We ran rev-vdW-DF2 on GeH$_{4}$ adsorbate on the clean (111) surface of platinum (coverage 0.94 per nm², reacted: split into GeH (on Pt) and 3 × H (on Pt), 3 Ge-H bonds opened) and found that its shortest bond from adsorbate Ge to surface Pt is 2.40 Å.